Simulation summary

According to HSE06, as a correction to r²SCAN, a (010)-oriented surface of monoclinic MoYN3 (C2/c, No. 15) (atoms: as cut) has an ionisation energy calculated with HSE06 of 5.99 eV and a HSE06 electron affinity of 2.98 eV.